Computed values

diamond cubic Si (space group Fd-3m), interstitial Ca, net spin moment: 0 μB for charge +2, 1 μB for charge +1 / r2SCAN meta-GGA (remark: depends on the cell's size; from an extrapolated curve; such values missed their lab check) / relaxation energy (charge +1, from the geometry of charge +2) 0.01 eV / Huang Rhys factor (charge +1, from the geometry of charge +2) 0.48
4H-SiC, Mg substitutional on Si adjacent to a Ti substitutional on Si, Si(k) and Si(k) sites, total magnetization 2 μ_B (q = 0) and 1 μ_B (q = -1) / HISS (remark: the spin is unsure; such values missed their lab check) / relaxation energy (charge 0, from the geometry of charge -1) 0.41 eV / Huang Rhys factor (charge 0, from the geometry of charge -1) 5.8 / effective phonon energy (charge 0, along the 0/-1 configuration coordinate) 64 meV / relaxation energy (charge -1, from the geometry of charge 0) 0.46 eV / Huang Rhys factor (charge -1, from the geometry of charge 0) 6.1 / effective phonon energy (charge -1, along the 0/-1 configuration coordinate) 69 meV
ZnTe (space group F-43m), Zn-site vacancy, net spin moment: 0 μB for charge 0, 1 μB for charge -1 / DD-r²SCAN (remark: the spin is unsure; such values missed their lab check) / relaxation energy (charge -1, from the geometry of charge 0) 1.59 eV
InGaZnO4 (space group P2/m), Li on Zn's site next to Sn on In's site, with its cations ordered, on the In site with 6 O neighbours at a mean 2.19 Å, net spin 2 μB at charge +2 and 1 μB at charge +1 / DD-r²SCAN (remark: the pair isn't bound at some charges; from an extrapolated curve; such values missed their lab check) / relaxation energy (charge +2, from the geometry of charge +1) 1.05 eV / Huang Rhys factor (charge +2, from the geometry of charge +1) 31
baddeleyite-type HfO2, Ca substitutional on Hf adjacent to an O-site vacancy, 3-fold Hf-coordinated O site, mean distance 2.08 Å, total magnetic moment 1 μB for q = -1 and 0 μB for q = -2, metastable configuration for q = -2 / HSE06 hybrid DFT (remark: such values missed their lab check) / relaxation energy (charge -1, from the geometry of charge -2) 0.94 eV / Huang Rhys factor (charge -1, from the geometry of charge -2) 27 / effective phonon energy (charge -1, along the -1/-2 configuration coordinate) 28 meV / relaxation energy (charge -2, from the geometry of charge -1) 0.87 eV / Huang Rhys factor (charge -2, from the geometry of charge -1) 25 / effective phonon energy (charge -2, along the -1/-2 configuration coordinate) 27 meV
α-Al2O3, interstitial Pt, spin magnetic moments of 1 and 0 μB in charge states -1 and -2, respectively, metastable in charge state -1 / DD-r²SCAN (remark: one charge is never the lowest (negative U); such values missed their lab check) / relaxation energy (charge -1, from the geometry of charge -2) 1.90 eV / relaxation energy (charge -2, from the geometry of charge -1) 2.62 eV
quartz (SiO2) (space group P3221), Al substitutional on Si adjacent to an O-site vacancy, spin magnetic moments of 0 and 1 μB in charge states +1 and 0, respectively, metastable in charge state +1 / DD-r²SCAN (remark: it has rearranged away from the named sites; one charge is never the lowest (negative U); such values missed their lab check) / relaxation energy (charge +1, from the geometry of charge 0) 3.26 eV / relaxation energy (charge 0, from the geometry of charge +1) 3.05 eV
wurtzite AlN (space group P63mc), K on Al's site, net spin 0 μB at charge +2 and 1 μB at charge +1 / r2SCAN meta-GGA (remark: the spin is unsure; may be a broken-symmetry spin state; such values missed their lab check) / relaxation energy (charge +2, from the geometry of charge +1) 0.61 eV / Huang Rhys factor (charge +2, from the geometry of charge +1) 9.2 / effective phonon energy (charge +2, along the +2/+1 configuration coordinate) 55 meV / relaxation energy (charge +1, from the geometry of charge +2) 0.47 eV / Huang Rhys factor (charge +1, from the geometry of charge +2) 6.9 / effective phonon energy (charge +1, along the +2/+1 configuration coordinate) 53 meV
diamond (C), substitutional vanadium dopant, net spin moment: 1 μB for charge 0, 2 μB for charge -1 / HSE06 hybrid DFT (remark: such values missed their lab check) / relaxation energy (charge 0, from the geometry of charge -1) 0.05 eV / Huang Rhys factor (charge 0, from the geometry of charge -1) 0.59 / effective phonon energy (charge 0, along the 0/-1 configuration coordinate) 86 meV / relaxation energy (charge -1, from the geometry of charge 0) 0.05 eV / Huang Rhys factor (charge -1, from the geometry of charge 0) 0.60 / effective phonon energy (charge -1, along the 0/-1 configuration coordinate) 89 meV
bixbyite In2O3 (space group Ia-3), Zn on In's site next to a vacancy of In, on the In site with 6 O neighbours at a mean 2.18 Å and the In site with 6 O neighbours at a mean 2.19 Å, net spin 2 μB at charge 0 and 1 μB at charge -1 / DD-r²SCAN (remark: from an extrapolated curve; such values missed their lab check) / relaxation energy (charge -1, from the geometry of charge 0) 1.90 eV / Huang Rhys factor (charge -1, from the geometry of charge 0) 59
CuAu-I ordered InGaAs2 (space group P-4m2), Ti on Ga's site, net spin 0 μB at charge +1 and 1 μB at charge 0 / r2SCAN meta-GGA (remark: one charge would lose its carrier to a band; such values missed their lab check) / relaxation energy (charge +1, from the geometry of charge 0) 0.12 eV / Huang Rhys factor (charge +1, from the geometry of charge 0) 5.4 / effective phonon energy (charge +1, along the +1/0 configuration coordinate) 20 meV / relaxation energy (charge 0, from the geometry of charge +1) 0.12 eV / Huang Rhys factor (charge 0, from the geometry of charge +1) 5.4 / effective phonon energy (charge 0, along the +1/0 configuration coordinate) 20 meV
zincblende SiGe, interstitial H adjacent to interstitial O, alloy with ordered site occupancy, spin-only moment 0 μ_B at charge state +1, 1 μ_B at charge state 0, higher-energy metastable configuration at charge state 0 / HSE06 hybrid DFT (remark: one charge is never the lowest (negative U); one charge would lose its carrier to a band; depends on the cell's size; such values missed their lab check) / relaxation energy (charge +1, from the geometry of charge 0) 0.03 eV / Huang Rhys factor (charge +1, from the geometry of charge 0) 1.4 / effective phonon energy (charge +1, along the +1/0 configuration coordinate) 18 meV / relaxation energy (charge 0, from the geometry of charge +1) 0.01 eV / Huang Rhys factor (charge 0, from the geometry of charge +1) 1.2 / effective phonon energy (charge 0, along the +1/0 configuration coordinate) 13 meV
zincblende BN, Mn substitutional on B, spin magnetic moments of 1 and 2 μB in charge states +1 and 0, respectively, metastable in charge state 0 / HSE06 hybrid DFT (remark: a lower electronic state was found; such values missed their lab check) / relaxation energy (charge +1, from the geometry of charge 0) 0.68 eV / Huang Rhys factor (charge +1, from the geometry of charge 0) 11 / effective phonon energy (charge +1, along the +1/0 configuration coordinate) 53 meV / relaxation energy (charge 0, from the geometry of charge +1) 0.63 eV / Huang Rhys factor (charge 0, from the geometry of charge +1) 10 / effective phonon energy (charge 0, along the +1/0 configuration coordinate) 52 meV
β-Si3N4 (space group P63/m), B substitutional on Si adjacent to a C substitutional on Si, spin magnetic moments of 1 and 0 μB in charge states 0 and -1, respectively, metastable in charge state -1 / r2SCAN meta-GGA (remark: the pair isn't bound at some charges; from an extrapolated curve; such values missed their lab check) / relaxation energy (charge 0, from the geometry of charge -1) 0.75 eV / Huang Rhys factor (charge 0, from the geometry of charge -1) 11
β-Ga2O3, P substitutional on O, on the O site with 4 Ga neighbours at a mean 2.01 Å, and after taking an electron on the O site with 3 Ga neighbours at a mean 1.87 Å, net spin 0 μB at charge +7 and 1 μB at charge +6 / DD-r²SCAN (remark: it has rearranged away from the named sites; the same atoms are lower as another defect; one charge is never the lowest (negative U); an unsure charge correction; from an extrapolated curve; such values missed their lab check) / relaxation energy (charge +6, from the geometry of charge +7) 2.79 eV
zircon-type HfSiO4, La substitutional on Hf, net spin moment: 1 μB for charge 0, 0 μB for charge -1 / HISS (remark: such values missed their lab check) / relaxation energy (charge 0, from the geometry of charge -1) 1.03 eV / Huang Rhys factor (charge 0, from the geometry of charge -1) 29 / effective phonon energy (charge 0, along the 0/-1 configuration coordinate) 28 meV / relaxation energy (charge -1, from the geometry of charge 0) 1.84 eV / Huang Rhys factor (charge -1, from the geometry of charge 0) 53 / effective phonon energy (charge -1, along the 0/-1 configuration coordinate) 31 meV
zincblende GaAs (space group F-43m), B substitutional on Ga adjacent to an As-site vacancy, net spin moment: 0 μB for charge +3, 1 μB for charge +2 / r2SCAN meta-GGA (remark: one charge is never the lowest (negative U); such values missed their lab check) / relaxation energy (charge +3, from the geometry of charge +2) 0.43 eV / Huang Rhys factor (charge +3, from the geometry of charge +2) 35 / effective phonon energy (charge +3, along the +3/+2 configuration coordinate) 12 meV / relaxation energy (charge +2, from the geometry of charge +3) 0.20 eV / Huang Rhys factor (charge +2, from the geometry of charge +3) 19 / effective phonon energy (charge +2, along the +3/+2 configuration coordinate) 10 meV
cubic Y2O3 (space group Ia-3), Fe substitutional on Y, 6-fold O-coordinated Y site, mean distance 2.28 Å, total magnetic moment 4 μB for q = -1 and 3 μB for q = -2, metastable configuration for q = -1 / r2SCAN meta-GGA (remark: from an extrapolated curve; such values missed their lab check) / relaxation energy (charge -2, from the geometry of charge -1) 1.15 eV / Huang Rhys factor (charge -2, from the geometry of charge -1) 32
rhombohedral LaAlO3 (space group R-3c), O-site vacancy, net spin moment: 1 μB for charge +1, 0 μB for charge 0 / HSE06 hybrid DFT (remark: such values missed their lab check) / relaxation energy (charge +1, from the geometry of charge 0) 1.08 eV / Huang Rhys factor (charge +1, from the geometry of charge 0) 24 / effective phonon energy (charge +1, along the +1/0 configuration coordinate) 39 meV / relaxation energy (charge 0, from the geometry of charge +1) 1.02 eV / Huang Rhys factor (charge 0, from the geometry of charge +1) 22 / effective phonon energy (charge 0, along the +1/0 configuration coordinate) 39 meV
wurtzite GaN, F substitutional on N adjacent to a S substitutional on N, spin magnetic moments of 0 and 1 μB in charge states +3 and +2, respectively, metastable in charge state +3 / r2SCAN meta-GGA (remark: one charge is never the lowest (negative U); the pair isn't bound at some charges; from an extrapolated curve; such values missed their lab check) / relaxation energy (charge +2, from the geometry of charge +3) 1.28 eV
rutile SnO2 (space group P42/mnm), In substitutional on Sn, net spin moment: 2 μB for charge +1, 1 μB for charge 0 / HISS (remark: such values missed their lab check) / relaxation energy (charge +1, from the geometry of charge 0) 1.37 eV / Huang Rhys factor (charge +1, from the geometry of charge 0) 46 / effective phonon energy (charge +1, along the +1/0 configuration coordinate) 26 meV / relaxation energy (charge 0, from the geometry of charge +1) 1.46 eV / Huang Rhys factor (charge 0, from the geometry of charge +1) 44 / effective phonon energy (charge 0, along the +1/0 configuration coordinate) 29 meV
alpha-Ge, substitutional Bi dopant adjacent to a substitutional S dopant, net spin moment: 1 μB for charge 0, 0 μB for charge -1 / HSE06 hybrid DFT (remark: it has rearranged away from the named sites; one charge is never the lowest (negative U); such values missed their lab check) / relaxation energy (charge 0, from the geometry of charge -1) 0.31 eV / Huang Rhys factor (charge 0, from the geometry of charge -1) 45 / effective phonon energy (charge 0, along the 0/-1 configuration coordinate) 7 meV / effective phonon energy (charge -1, along the 0/-1 configuration coordinate) 12 meV / emission width at 0 K (hole capture at charge -1) 0.12 eV